DFT results

* clean Cu(111), P atom (in Cl2OP; bonded to O and 2 Cl, and to Cu of the surface) of reacted POCl3 (split into Cl2OP (on Cu) and Cl (on Cu)), coverage 1.14 per nm²: PBEsol ΔSCF on r2SCAN+rVV10 geometries (remark: not checked against measurements; other products may be lower) core-level P 2p3/2 binding-energy shift (relative to P bonded to O and 3 Cl in gaseous POCl3, after adding the adsorbate-free surface's work function) -4.08 eV
* clean Si(100)-p(2×2) with buckled dimers, P atom (bonded to 3 H, and to Si of the surface) of intact adsorbed PH3, coverage 0.85 per nm²: PBEsol ΔSCF on r2SCAN+rVV10 geometries (remark: not checked against measurements) core-level P 2p3/2 binding-energy shift (relative to P bonded to 3 H in gaseous PH3) -0.29 eV
* dried non-crystalline SiO₂ with strained, surface-exposed Si and free OH at an areal density of 1.4 nm⁻², P atom (bonded to 3 O and C) of intact adsorbed BuPO3H2, coverage 0.69 per nm²: r2SCAN ΔSCF on r2SCAN+rVV10 geometries (remark: not checked against measurements; one small patch, and a learned potential made the glass; the surface is metastable, as it has a lower form; at best metastable, as a reacted form is lower) core-level P 2p3/2 binding-energy shift (relative to P bonded to 3 O and C in gaseous BuPO3H2) 1.36 eV, initial-state part of the P 2p3/2 shift (relative to P bonded to 3 O and C in gaseous BuPO3H2) 2.27 eV, final-state (screening) part of the P 2p3/2 shift (relative to P bonded to 3 O and C in gaseous BuPO3H2) -0.91 eV
* clean Mo(110), P atom (bonded to 3 H, and to Mo of the surface) of intact adsorbed PH3, coverage 0.89 per nm²: r2SCAN ΔSCF on r2SCAN+rVV10 geometries (remark: not checked against measurements; at best metastable, as a reacted form is lower) core-level P 2p3/2 binding-energy shift (relative to P bonded to 3 H in gaseous PH3, after adding the adsorbate-free surface's work function) -2.84 eV, initial-state part of the P 2p3/2 shift (relative to P bonded to 3 H in gaseous PH3, after adding the adsorbate-free surface's work function) 1.22 eV, final-state (screening) part of the P 2p3/2 shift (relative to P bonded to 3 H in gaseous PH3, after adding the adsorbate-free surface's work function) -4.06 eV